Simulation summary

Task: estimate the scalar-relativistic r2SCAN result for the krypton–rhodium neutral-atom pair in isolation (lowest-energy state found, separate α and β spatial orbitals).
Answer: spin-squared expectation value ⟨S²⟩ at 2.2 Å 0.77, spin-squared expectation value ⟨S²⟩ at 2.4 Å 0.92, spin-squared expectation value ⟨S²⟩ at 2.6 Å 3.75, spin-squared expectation value ⟨S²⟩ at 2.8 Å 3.75 and spin-squared expectation value ⟨S²⟩ at 3 Å 3.75

Q: What does scalar-relativistic r2SCAN give for the carbon–bromine neutral-atom pair in isolation (lowest-energy state found, separate α and β spatial orbitals)?
A: The spin-squared expectation value ⟨S²⟩ at 1.5 Å is 0.76 and the spin-squared expectation value ⟨S²⟩ at 1.6 Å is 0.76.

Task: estimate the scalar-relativistic r2SCAN result for an isolated pair of neutral Si and Cr atoms (lowest electronic state found, spin-unrestricted).
Answer: spin-squared expectation value ⟨S²⟩ at 0.15 Å 0.00, spin-squared expectation value ⟨S²⟩ at 0.2 Å 0.00, spin-squared expectation value ⟨S²⟩ at 0.25 Å 0.00, spin-squared expectation value ⟨S²⟩ at 0.3 Å 2.01, spin-squared expectation value ⟨S²⟩ at 0.35 Å 0.00 and spin-squared expectation value ⟨S²⟩ at 0.4 Å 0.00

Q: What does scalar-relativistic r2SCAN give for the vanadium–germanium neutral-atom pair in isolation (lowest-energy state found, separate α and β spatial orbitals)?
A: The spin-squared expectation value ⟨S²⟩ at 1.2 Å is 3.79, the spin-squared expectation value ⟨S²⟩ at 1.3 Å is 3.80, the spin-squared expectation value ⟨S²⟩ at 1.4 Å is 3.80, the spin-squared expectation value ⟨S²⟩ at 1.5 Å is 3.80, the spin-squared expectation value ⟨S²⟩ at 1.6 Å is 3.82 and the spin-squared expectation value ⟨S²⟩ at 1.8 Å is 3.97.

Q: What does scalar-relativistic r2SCAN give for the argon–mercury neutral-atom pair in isolation (lowest-energy state found, separate α and β spatial orbitals)?
A: The spin-squared expectation value ⟨S²⟩ at 0.3 Å is 2.01, the spin-squared expectation value ⟨S²⟩ at 0.35 Å is 2.01, the spin-squared expectation value ⟨S²⟩ at 0.4 Å is 2.01, the spin-squared expectation value ⟨S²⟩ at 0.45 Å is 2.03, the spin-squared expectation value ⟨S²⟩ at 0.5 Å is 2.01 and the spin-squared expectation value ⟨S²⟩ at 0.6 Å is 2.00.

Q: What does scalar-relativistic r2SCAN give for the ruthenium–gold neutral-atom pair in isolation (lowest-energy state found, separate α and β spatial orbitals)?
A: The spin-squared expectation value ⟨S²⟩ at 0.4 Å is 8.76, the spin-squared expectation value ⟨S²⟩ at 0.45 Å is 4.25, the spin-squared expectation value ⟨S²⟩ at 0.5 Å is 0.75, the spin-squared expectation value ⟨S²⟩ at 0.6 Å is 0.76, the spin-squared expectation value ⟨S²⟩ at 0.7 Å is 3.76 and the spin-squared expectation value ⟨S²⟩ at 0.8 Å is 3.76.

Task: estimate the scalar-relativistic r2SCAN result for the gallium–barium neutral-atom pair in isolation (lowest-energy state found, separate α and β spatial orbitals).
Answer: spin-squared expectation value ⟨S²⟩ at 2.2 Å 0.76, spin-squared expectation value ⟨S²⟩ at 2.4 Å 3.76 and spin-squared expectation value ⟨S²⟩ at 2.6 Å 3.76

Task: estimate the scalar-relativistic r2SCAN result for the aluminum–argon neutral-atom pair in isolation (lowest-energy state found, separate α and β spatial orbitals).
Answer: spin-squared expectation value ⟨S²⟩ at 0.125 Å 0.75, spin-squared expectation value ⟨S²⟩ at 0.15 Å 0.75, spin-squared expectation value ⟨S²⟩ at 0.2 Å 0.75, spin-squared expectation value ⟨S²⟩ at 0.25 Å 0.75, spin-squared expectation value ⟨S²⟩ at 0.3 Å 0.75 and spin-squared expectation value ⟨S²⟩ at 0.35 Å 0.75

Q: What does scalar-relativistic r2SCAN give for an isolated pair of neutral Cr and Ni atoms (lowest electronic state found, spin-unrestricted)?
A: The spin-squared expectation value ⟨S²⟩ at 0.25 Å is 6.01, the spin-squared expectation value ⟨S²⟩ at 0.3 Å is 2.01, the spin-squared expectation value ⟨S²⟩ at 0.35 Å is 2.01, the spin-squared expectation value ⟨S²⟩ at 0.4 Å is 2.01, the spin-squared expectation value ⟨S²⟩ at 0.45 Å is 0.00 and the spin-squared expectation value ⟨S²⟩ at 0.5 Å is 0.00.

Q: What does scalar-relativistic r2SCAN give for the nitrogen–neon neutral-atom pair in isolation (lowest-energy state found, separate α and β spatial orbitals)?
A: The spin-squared expectation value ⟨S²⟩ at 0.3 Å is 3.75, the spin-squared expectation value ⟨S²⟩ at 0.35 Å is 3.75, the spin-squared expectation value ⟨S²⟩ at 0.4 Å is 3.75, the spin-squared expectation value ⟨S²⟩ at 0.45 Å is 3.75, the spin-squared expectation value ⟨S²⟩ at 0.5 Å is 3.75 and the spin-squared expectation value ⟨S²⟩ at 0.6 Å is 3.75.

Task: estimate the scalar-relativistic r2SCAN result for an isolated pair of neutral Sc and Ga atoms (lowest electronic state found, spin-unrestricted).
Answer: spin-squared expectation value ⟨S²⟩ at 1.1 Å 0.00, spin-squared expectation value ⟨S²⟩ at 1.2 Å 0.00, spin-squared expectation value ⟨S²⟩ at 1.3 Å 0.00, spin-squared expectation value ⟨S²⟩ at 1.4 Å 0.00, spin-squared expectation value ⟨S²⟩ at 1.5 Å 0.00 and spin-squared expectation value ⟨S²⟩ at 1.6 Å 0.00

Task: estimate the scalar-relativistic r2SCAN result for the rubidium–tellurium neutral-atom pair in isolation (lowest-energy state found, separate α and β spatial orbitals).
Answer: spin-squared expectation value ⟨S²⟩ at 0.7 Å 0.75, spin-squared expectation value ⟨S²⟩ at 0.8 Å 0.75, spin-squared expectation value ⟨S²⟩ at 0.9 Å 0.75, spin-squared expectation value ⟨S²⟩ at 1 Å 0.75, spin-squared expectation value ⟨S²⟩ at 1.1 Å 0.75 and spin-squared expectation value ⟨S²⟩ at 1.2 Å 0.75

Task: estimate the scalar-relativistic r2SCAN result for the argon–gallium neutral-atom pair in isolation (lowest-energy state found, separate α and β spatial orbitals).
Answer: spin-squared expectation value ⟨S²⟩ at 0.5 Å 0.76, spin-squared expectation value ⟨S²⟩ at 0.6 Å 0.77, spin-squared expectation value ⟨S²⟩ at 0.7 Å 0.76, spin-squared expectation value ⟨S²⟩ at 0.8 Å 0.76, spin-squared expectation value ⟨S²⟩ at 0.9 Å 0.76 and spin-squared expectation value ⟨S²⟩ at 1 Å 0.76

Task: estimate the scalar-relativistic r2SCAN result for the iron–barium neutral-atom pair in isolation (lowest-energy state found, separate α and β spatial orbitals).
Answer: spin-squared expectation value ⟨S²⟩ at 0.7 Å 0.00, spin-squared expectation value ⟨S²⟩ at 0.8 Å 0.00, spin-squared expectation value ⟨S²⟩ at 0.9 Å 0.00, spin-squared expectation value ⟨S²⟩ at 1 Å 0.00, spin-squared expectation value ⟨S²⟩ at 1.1 Å 0.00 and spin-squared expectation value ⟨S²⟩ at 1.2 Å 0.00

Task: estimate the scalar-relativistic r2SCAN result for the magnesium–cesium neutral-atom pair in isolation (lowest-energy state found, separate α and β spatial orbitals).
Answer: spin-squared expectation value ⟨S²⟩ at 1.1 Å 1.09, spin-squared expectation value ⟨S²⟩ at 1.2 Å 0.93, spin-squared expectation value ⟨S²⟩ at 1.3 Å 0.86, spin-squared expectation value ⟨S²⟩ at 1.4 Å 0.82, spin-squared expectation value ⟨S²⟩ at 1.5 Å 0.81 and spin-squared expectation value ⟨S²⟩ at 1.6 Å 0.80

Task: estimate the scalar-relativistic r2SCAN result for an isolated pair of neutral Sc and Mo atoms (lowest electronic state found, spin-unrestricted).
Answer: spin-squared expectation value ⟨S²⟩ at 1.2 Å 0.75, spin-squared expectation value ⟨S²⟩ at 1.3 Å 0.75, spin-squared expectation value ⟨S²⟩ at 1.4 Å 0.75, spin-squared expectation value ⟨S²⟩ at 1.5 Å 0.75, spin-squared expectation value ⟨S²⟩ at 1.6 Å 0.76 and spin-squared expectation value ⟨S²⟩ at 1.8 Å 3.82

Task: estimate the scalar-relativistic r2SCAN result for an isolated pair of neutral Ir and Pb atoms (lowest electronic state found, spin-unrestricted).
Answer: spin-squared expectation value ⟨S²⟩ at 1 Å 0.76, spin-squared expectation value ⟨S²⟩ at 1.1 Å 0.76, spin-squared expectation value ⟨S²⟩ at 1.2 Å 0.76, spin-squared expectation value ⟨S²⟩ at 1.3 Å 0.76, spin-squared expectation value ⟨S²⟩ at 1.4 Å 0.76 and spin-squared expectation value ⟨S²⟩ at 1.5 Å 0.76

Q: What does scalar-relativistic r2SCAN give for the titanium–arsenic neutral-atom pair in isolation (lowest-energy state found, separate α and β spatial orbitals)?
A: The spin-squared expectation value ⟨S²⟩ at 0.6 Å is 0.76, the spin-squared expectation value ⟨S²⟩ at 0.7 Å is 0.76, the spin-squared expectation value ⟨S²⟩ at 0.8 Å is 0.75, the spin-squared expectation value ⟨S²⟩ at 0.9 Å is 0.75, the spin-squared expectation value ⟨S²⟩ at 1 Å is 3.76 and the spin-squared expectation value ⟨S²⟩ at 1.1 Å is 3.76.

Task: estimate the scalar-relativistic r2SCAN result for the helium–thallium neutral-atom pair in isolation (lowest-energy state found, separate α and β spatial orbitals).
Answer: spin-squared expectation value ⟨S²⟩ at 0.8 Å 0.75, spin-squared expectation value ⟨S²⟩ at 0.9 Å 0.75, spin-squared expectation value ⟨S²⟩ at 1 Å 0.75, spin-squared expectation value ⟨S²⟩ at 1.1 Å 0.75, spin-squared expectation value ⟨S²⟩ at 1.2 Å 0.75 and spin-squared expectation value ⟨S²⟩ at 1.3 Å 0.75

Task: estimate the scalar-relativistic r2SCAN result for the oxygen–iridium neutral-atom pair in isolation (lowest-energy state found, separate α and β spatial orbitals).
Answer: spin-squared expectation value ⟨S²⟩ at 1.1 Å 0.76, spin-squared expectation value ⟨S²⟩ at 1.2 Å 0.76, spin-squared expectation value ⟨S²⟩ at 1.3 Å 0.76, spin-squared expectation value ⟨S²⟩ at 1.4 Å 0.77 and spin-squared expectation value ⟨S²⟩ at 1.5 Å 0.77

Q: What does scalar-relativistic r2SCAN give for the chromium–gallium neutral-atom pair in isolation (lowest-energy state found, separate α and β spatial orbitals)?
A: The spin-squared expectation value ⟨S²⟩ at 0.25 Å is 0.75, the spin-squared expectation value ⟨S²⟩ at 0.3 Å is 0.76, the spin-squared expectation value ⟨S²⟩ at 0.35 Å is 0.76, the spin-squared expectation value ⟨S²⟩ at 0.4 Å is 0.75, the spin-squared expectation value ⟨S²⟩ at 0.45 Å is 0.75 and the spin-squared expectation value ⟨S²⟩ at 0.5 Å is 0.78.

Q: What does scalar-relativistic r2SCAN give for the silver–tellurium neutral-atom pair in isolation (lowest-energy state found, separate α and β spatial orbitals)?
A: The spin-squared expectation value ⟨S²⟩ at 1.4 Å is 0.75, the spin-squared expectation value ⟨S²⟩ at 1.5 Å is 0.75, the spin-squared expectation value ⟨S²⟩ at 1.6 Å is 0.75, the spin-squared expectation value ⟨S²⟩ at 1.8 Å is 0.76, the spin-squared expectation value ⟨S²⟩ at 2 Å is 0.76 and the spin-squared expectation value ⟨S²⟩ at 2.2 Å is 0.76.

Q: What does scalar-relativistic r2SCAN give for the chromium–cesium neutral-atom pair in isolation (lowest-energy state found, separate α and β spatial orbitals)?
A: The spin-squared expectation value ⟨S²⟩ at 0.7 Å is 0.75, the spin-squared expectation value ⟨S²⟩ at 0.8 Å is 0.76, the spin-squared expectation value ⟨S²⟩ at 0.9 Å is 0.76, the spin-squared expectation value ⟨S²⟩ at 1 Å is 0.76, the spin-squared expectation value ⟨S²⟩ at 1.1 Å is 0.76 and the spin-squared expectation value ⟨S²⟩ at 1.2 Å is 3.76.

Task: estimate the scalar-relativistic r2SCAN result for the argon–gold neutral-atom pair in isolation (lowest-energy state found, separate α and β spatial orbitals).
Answer: spin-squared expectation value ⟨S²⟩ at 0.3 Å 0.75, spin-squared expectation value ⟨S²⟩ at 0.35 Å 0.75, spin-squared expectation value ⟨S²⟩ at 0.4 Å 0.75, spin-squared expectation value ⟨S²⟩ at 0.45 Å 0.76, spin-squared expectation value ⟨S²⟩ at 0.5 Å 0.76 and spin-squared expectation value ⟨S²⟩ at 0.6 Å 0.75